DFT results

crystal & space group & case & method & remark & ρ0 [μΩ-cm] & specific residual resistivity of the defects ρ0/c [μΩ cm per % of sites] \\
\hline
Al3Ir & P63/mmc & randomly placed Al atoms on Ir sites, 6.2 per 100 lattice sites, or 25% of the Ir sites, atoms at rest, averaged over directions & PBEsol + Kubo-Greenwood & not checked against measurements; over 15% unsure, as the sampled cells differ; the perfect host distorts too; the lattice partly rebuilt itself on relaxing; a cell changed shape, which a film might not allow & 126 & 20 \\